Simulation summary

Within HSE06 trap levels in multiphonon rate equations with Poisson's equation, threefold-coordinated F in 3 nm HfO2 on 1.6 nm SiO2 with a +0.2 V dipole is found to have a threshold drift as log₁₀(ΔVTH/1 mV) of -0.448.